Simulation summary

Task: estimate the DFT-HSE06 result for a Sr-on-Ga substitution in beta-Ga2O3 (charge 0, spin 1/2, on the Ga site with 6 O at a mean 2.00 Å, about C1 symmetry, nucleus: Ga with 4 O at 1.81 to 1.90 Å, 1.9 Å from the atom with the most spin) (remark: a lower, rearranged state exists; the isotropic part lacks core polarization).
Answer: ⁶⁹Ga principal hyperfine coupling constant (smallest in magnitude) -58.9 MHz, gallium-69 hyperfine parameter along the principal axis of second-strongest coupling -61.4 MHz and ⁶⁹Ga principal hyperfine coupling constant (largest in magnitude) -63.8 MHz

Task: estimate the DFT-HSE06 result for a pair made of a Ga-on-Al substitution and a Mg-on-Al substitution in wurtzite AlN (charge 0, spin 1/2, about Cs symmetry, nucleus: Ga with 4 N at 1.92 to 1.96 Å, part of the defect, 1.96 Å from the atom with the most spin) (remark: the isotropic part lacks core polarization).
Answer: ⁶⁹Ga principal hyperfine coupling constant (smallest in magnitude) -91.0 MHz, gallium-69 hyperfine parameter along the principal axis of second-strongest coupling -97.9 MHz and ⁶⁹Ga principal hyperfine coupling constant (largest in magnitude) -98.0 MHz

Task: estimate the DFT-HSE06 result for Mo at an interstitial site in wurtzite GaN (charge +1, spin 1/2, about C3v symmetry, nucleus: Ga with 4 N at 1.82 to 2.20 Å and 1 Mo at 2.30 Å, 2.3 Å from the atom with the most spin, mean of 3 alike) (remark: the isotropic part lacks core polarization).
Answer: ⁶⁹Ga principal hyperfine coupling constant (smallest in magnitude) -61.0 MHz, gallium-69 hyperfine parameter along the principal axis of second-strongest coupling -66.2 MHz and ⁶⁹Ga principal hyperfine coupling constant (largest in magnitude) -67.7 MHz

Task: estimate the DFT-HSE06 result for a pair made of As on the Ga site and a Te-on-As substitution in zinc-blende GaAs (charge 0, spin 1/2, about C3v symmetry, nucleus: Ga with 4 As at 2.44 to 2.45 Å, 7.13 Å from the atom with the most spin, mean of 3 alike) (remark: rough, as it's sensitive to the k-mesh; the isotropic part lacks core polarization).
Answer: ⁶⁹Ga principal hyperfine coupling constant (smallest in magnitude) 27.2 MHz, gallium-69 hyperfine parameter along the principal axis of second-strongest coupling 27.3 MHz and ⁶⁹Ga principal hyperfine coupling constant (largest in magnitude) 31.7 MHz

Task: estimate the DFT-HSE06 result for a Pd-on-Ga substitution in zinc-blende GaP [F-43m, no. 216] (charge 0, spin 3/2, about Td symmetry, nucleus: Ga with 4 P at 2.36 Å, 7.7 Å from the atom with the most spin, mean of 12 alike) (remark: the ground state is unsure; the isotropic part lacks core polarization).
Answer: ⁶⁹Ga principal hyperfine coupling constant (smallest in magnitude) 2.90 MHz, gallium-69 hyperfine parameter along the principal axis of second-strongest coupling 2.94 MHz and ⁶⁹Ga principal hyperfine coupling constant (largest in magnitude) 4.49 MHz